First-principles data

An O atom (bonded to 2 In and 1 Ga; 3.13 Å from the defect) at an O vacancy (charge 0; the missing O was bonded to 1 In, 1 Ga and 1 Zn; nearest metals Ga at 1.4 Å, Zn at 1.8 Å, In at 2.2 Å, Zn at 3.0 Å and In at 3.5 Å) in amorphous InGaZnO4 of low density (5.24 g/cm³) was studied in r²SCAN (remark: such values missed their lab check; a learned potential made the glass), where its quadrupole coupling C_Q of ¹⁷O equals 5.70 MHz and its field-gradient asymmetry η equals 0.31.
Within r²SCAN+rVV10, a surface Co atom (bonded to 7 Si, and to C of the adsorbate; 0.3 Å below the adsorbate-free surface's top heavy atom) beside intact adsorbed W(CO)6 on (111)-oriented CoSi2 with a bare surface ending in the atomic planes Si, Co, Si (adsorption density 0.91 nm⁻²) (remark: partly dissociated, with a bond stretched by over 18%; at best metastable, as a reacted form is lower) is found to have a shortest bond length Co-Si of 2.26 Å, a longest bond length Co-Si of 2.58 Å and a bond length Co-C (to the adsorbate) of 1.81 Å.
Within r²SCAN, an O atom (bonded to 1 In, 2 Ga and 1 Zn; 3.64 Å from the defect) at interstitial H (charge -1; as a hydroxyl; nearest metals Ga at 2.3 Å, In at 2.7 Å, Ga at 2.9 Å, In at 2.9 Å and Ga at 2.9 Å) in amorphous In-Ga-Zn oxide (In:Ga:Zn = 2:2:1) (remark: not checked against measurements; a learned potential made the glass; metals trap two of the electrons, and in HSE06 such forms are almost never as stable as charge +1; without the cell's charged background, about 0.2 eV higher per unit of positive charge; with the core hole its sign may differ) is found to have an initial-state O 1s binding-energy shift (relative to its element's mean in the defect-free film) of 0.54 eV and an initial-state O 1s binding-energy shift (relative to the same atom without the defect) of 0.18 eV.
Within harmonic transition-state theory on optB88-vdW//rev-vdW-DF2, the reaction TiF4* + AlCl3* → AlCl3F* + TiF3* on Al-terminated Al3Ti(110) (remark: the same calculation in rev-vdW-DF2 missed its lab check on barriers) is found to have a log10 of the forward rate constant in s⁻¹ (200 °C, per site at unit coverages) of 2.6, a log10 of the forward rate constant in s⁻¹ (300 °C, per site at unit coverages) of 4.4, a log10 of the forward rate constant in s⁻¹ (400 °C, per site at unit coverages) of 5.6 and a log10 of the backward rate constant in s⁻¹ (300 °C, per site at unit coverages) of 12.0.
Within RPBE on rescaled rev-vdW-DF2 geometries, F out-diffusion at the Al/Ni-terminated NiAl(110) surface (1.4 × 10¹⁴ F atoms/cm², migration from the most favorable site 2.15–4.3 Å deep to the most favorable one no deeper than 2.15 Å) (remark: not checked against measurements) is found to have an overall barrier (without zero-point energy) of 0.22 eV.
A C atom (in C3H9OSi; bonded to 3 H and Si; one of 2 alike) of the adsorbed product of the step O-H* + SiMe3(OMe) → O-SiMe2(OMe)* + CH4 on amorphous SiO2 with 4.1 OH per nm² (coverage 0.69 per nm²) was studied in r²SCAN on r²SCAN+rVV10 geometries (remark: one small patch, and a learned potential made the glass; the surface is metastable, as it has a lower form; the product may have lower forms), where its Bader charge of C (ground state) equals -0.78 e, its Bader charge of C (with the core hole, counting its charge) equals -1.41 e, its adsorbate's gain of Bader electrons with the core hole (which overstates the charge transfer) equals 0.08 and its range of the initial-state C 1s shifts over the like atoms (highest less lowest) equals 0.08 eV.
The reaction Hf* + F* + HBr(g) → HfBr* + HF(g) at a top Hf atom (originally bonded to already come out onto the surface, 6.3 Å from its site, and has 6 F) on fluorinated (-111) surface of monoclinic HfO2 with 18.3 F atoms per nm² (rebuilt surface geometry, in-plane cell area 1.31 nm²) was studied in HSE06-D3(BJ)//r²SCAN+rVV10 (remark: not checked against measurements; the surface has many rebuilt forms, and lower ones may exist; the surface is metastable, as it has a lower form), where its reaction energy of the ligand's uptake equals -0.11 eV.
the gas-phase reaction AsH2(tBu) + HF → AsH(tBu)F + H2 was studied in transition-state theory on ωB97M(2)//PBE0-D3(BJ) (remark: not checked against measurements; the barrier from the reactants' complex may be much higher), where its log10 of the rate per molecule in s⁻¹ under 100 Pa of the co-reactant (200 °C) equals -19.8, its log10 of the rate per molecule in s⁻¹ under 100 Pa of the co-reactant (300 °C) equals -15.8 and its log10 of the rate per molecule in s⁻¹ under 100 Pa of the co-reactant (400 °C) equals -13.0.
Within RPBE + defect scattering theory, a bromine substitutional (Br_Ru) in hexagonal Ru in P63/mmc is found to have a residual resistivity in the dilute limit (averaged over directions) of 10.5 μΩ cm per at.%.
Within r²SCAN with HSE06 band edges, Cr on Nb's site in B-Nb2O5 in C2/c (remark: a charge may not be stable; such peaks were too low in GaN; this method missed its lab check on levels) is found to have an emission peak if radiative (hole capture at charge -1) of 1.45 eV.
Mg-substituted polar orthorhombic ZrO2 with Mg on 6.25% of cation sites and 3.12% of the O sites vacant to compensate it (cell and ions relaxed to zero stress, single Zr30Mg2O62 SQS cell, single-domain state, 1 along the long axis, 3 along P measured from the fluorite phase) was studied in HSE (remark: not checked against measurements), where its piezoelectric constant d33 equals -0.4 pm/V, its piezoelectric constant d31 equals -1.2 pm/V, its piezoelectric constant d32 equals -2.9 pm/V, its piezoelectric constant d15 equals -0.8 pm/V, its piezoelectric constant d24 equals 10.8 pm/V and its piezoelectric constant d33,f of a clamped film (along c) equals -1.60 pm/V.
the conversion of adsorbed IrCl(CO)3 and adsorbed AlCl3 into adsorbed Ir(CO)3 and adsorbed AlCl4 on Al/Ir-terminated IrAl(110) was studied in harmonic transition-state theory on rev-vdW-DF2 (remark: this method missed its lab check on barriers; only an estimate, as no saddle converged; further bonds break past the saddle), where its log10 of the forward rate constant in s⁻¹ (200 °C, per site at unit coverages) equals 10.0, its log10 of the forward rate constant in s⁻¹ (300 °C, per site at unit coverages) equals 10.5, its log10 of the forward rate constant in s⁻¹ (400 °C, per site at unit coverages) equals 10.9 and its log10 of the backward rate constant in s⁻¹ (300 °C, per site at unit coverages) equals 9.6.
Within ωB97M-V/SMD//B3LYP-D4, H3PO4-assisted hydrolysis of the Si–N bond in the SiCN cluster model Si(OH)3-N(CH3)2 in aqueous solution (microsolvated by 3 extra waters, 1 mol/L etchant, associative route) (remark: this method missed its lab check; the change with temperature is unreliable; ωB97M-V's Si-N barriers are far below those from measured etch rates) is found to have a Gibbs energy barrier at 80 °C (largest rise from the reactants or any minimum reached first, even off the path) of 32.9 kJ/mol, a log10 of the Eyring rate per bond in s⁻¹ (80 °C, 1 mol/L of etchant) of 8.0, a Gibbs energy barrier at 160 °C (largest rise from the reactants or any minimum reached first, even off the path) of 33.6 kJ/mol and a log10 of the Eyring rate per bond in s⁻¹ (160 °C, 1 mol/L of etchant) of 8.9.
Si(CH3)2(OH)–OSiH3 + HF·H3O⁺ (aqueous Si–O cleavage, low-k OSG cluster model) (adduct-free direct pathway, 1 M etchant as a preformed complex, 3 added explicit waters) was studied in ωB97M-V/SMD//B3LYP-D4 (remark: this method missed its lab check), where its Gibbs energy barrier at 25 °C (largest rise from the reactants or any minimum reached first) equals 80.2 kJ/mol and its log10 of the Eyring rate per bond in s⁻¹ (25 °C, 1 mol/L of preassociated etchant) equals -1.3.
Within ωB97M-V//ωB97X-D3(BJ), the gas-phase ligand exchange SiH2Cl2 + Zn(C2H5)2 → SiH2ClCH2CH3 + Zn(C2H5)Cl is found to have a Eckart tunneling factor at the highest transition state (100 °C) of 1, a Eckart tunneling factor at the highest transition state (200 °C) of 1, a Eckart tunneling factor at the highest transition state (300 °C) of 1 and a Eckart tunneling factor at the highest transition state (400 °C) of 1.
Within DFT-LDA, wurtzite Al0.67Sc0.33N with 16.7% Ga on the cation sublattice ((0001) film, -3% biaxial strain, Al24Sc16Ga8N48 SQS cell, homogeneous polarization switching via the h-BN-like structure) is found to have a spontaneous polarization (half the charge switched along c) of 131.7 μC/cm².
Within scalar-relativistic r²SCAN, an isolated neutral C–Cs atom pair (lowest-energy electronic solution found) is found to have a highest occupied orbital energy (1.6 Å apart) of -3.50 eV, a highest occupied orbital energy (1.8 Å apart) of -3.14 eV, a highest occupied orbital energy (2 Å apart) of -3.00 eV and a highest occupied orbital energy (2.2 Å apart) of -3.22 eV.
Within LAK on r²SCAN geometries, an O atom (bonded to 3 Ga at 1.84 to 2.02 Å) in amorphous-phase Ga2O3 (pristine, quenched model 3) (remark: such values missed their lab check; a learned potential made the glass) is found to have a quadrupole coupling C_Q of ¹⁷O of 4.68 MHz.
Within r²SCAN + defect scattering theory, off-center C on the Ni site in orthorhombic Ni2Si in Pnma (Ni 4c site with nearest-neighbor Si at 2.29 Å) (remark: not checked against measurements) is found to have a residual resistivity in the dilute limit (averaged over directions) of 33.6 μΩ cm per at.%, a residual resistivity in the dilute limit (along a) of 30.4 μΩ cm per at.%, a residual resistivity in the dilute limit (along b) of 31.7 μΩ cm per at.% and a residual resistivity in the dilute limit (along c) of 38.7 μΩ cm per at.%.
Al(Me-amd)I adsorbed on Al/Sc-terminated Al3Sc(111) (Me-amd: N,N'-dimethylacetamidinate) was studied in rev-vdW-DF2, where its C-C bond length within the adsorbate equals 1.49 Å and its Al-I bond length within the adsorbate equals 2.65 Å.
Within GGA-PBEsol, hexagonal Nb3S4 in P63/m (relaxed using the r2SCAN functional) is found to have a product ρλ of resistivity and mean free path (constant mean free path, along a) of 84.6 ×10⁻¹⁶ Ω m², a product ρλ of resistivity and mean free path (constant mean free path, along c) of 17.4 ×10⁻¹⁶ Ω m² and a product ρλ of resistivity and mean free path (constant mean free path, from the conductivity's mean over directions) of 37.0 ×10⁻¹⁶ Ω m².
the electron-attachment-induced fragmentation of vapor-phase CF3SO3H into CF2SO2OH⁻ and neutral F (parent molecule: trifluoromethanesulfonic acid) was studied in r²SCAN-D4//ωB97X-D3(BJ) (remark: not checked against measurements), where its thermochemical threshold energy at 0 K equals 2.76 eV.
the gas-phase dissociation AlMe3(SMe2) → AlMe2(SMe2) + CH3 was studied in PBE0-D3(BJ)//ωB97X-D3(BJ) (remark: not checked against measurements), where its bond dissociation energy at 0 K equals 3.43 eV.
Within HISS + transition-state theory with a kT/h prefactor, a Si dangling bond (backed by two Si and one Ge, a model of the Pb1 centre) near the interface of SiO2 on Si0.5Ge0.5(001) strained to Si (1.0 Å into the Si0.5Ge0.5 from interface 1, total charge +1, reaction: Si-H + H on an anion → bare Si + H2) (remark: one path at one site in one model; the products have a lower arrangement; the same calculation in HSE06 missed its lab check) is found to have a log10 of the zero-point-corrected reverse rate per second (at 125 °C) of 10.1 and a log10 of the zero-point-corrected reverse rate per second (at 400 °C) of 11.5.